Cu2Ga2Te3S (space group C2), S vacancy by r2SCAN+rVV10 with HSE06 band edges (remark: further charges may be stable) -> unpaired electrons (charge 0) 0.00, unpaired electrons (charge -1) 1, unpaired electrons (charge -2) 0.00
barium hexafluorohafnate (BaHfF₆) (space group Cmme), Va_F (q = 0) center, 8m, x = 0, y = 0.07, z = 0.16, fluorine-rich environment by DFT (r2SCAN) -> formation energy 6.37 eV